LAK with a full core hole on r2SCAN geometries run on amorphous InGaZnO₄ quenched at 270 K/ps, O atom (of a hydroxyl; neighbours Ga at 1.93 Å (which has 4 O), Ga at 2.05 Å (5 O), In at 2.57 Å (5 O); H at 0.982 Å; 0.98 Å from the defect) at interstitial H (charge +1; as a hydroxyl; nearest metals Ga at 2.3 Å, Ga at 2.5 Å, In at 3.2 Å, Ga at 3.4 Å and In at 3.5 Å), 1 eV broadening, energy scale calibrated to ZnO's measured peak (remark: such values missed their lab check; a learned potential made the glass; includes a lasting rearrangement of the glass) finished: O K-edge absorption onset at a cross section of 0.25 Mb = 534.20 eV, normalized first moment of the O K-edge XAS spectrum over 528–548 eV = 539.23 eV, O K-edge absorption peak energy (single peak) = 536.9 eV
r2SCAN+rVV10 run on amorphous SiO₂ (densified), one NH3 molecule, at one cell's bottleneck, in a ring of 11 Si and 11 O atoms, centred 2.13 Å from the nearest atom of the undisturbed glass, closest contact H to O 1.93 Å, at the transition state (remark: the glass is a bond-switching model; a lower path may be missing) finished: QTAIM charge of the molecule = 0.03 e, r_max (longest bond in the molecule) = 1.017 Å, displacement of the most displaced atom of the amorphous host = 0.63 Å, strain energy E_strain of the host glass = 0.63 eV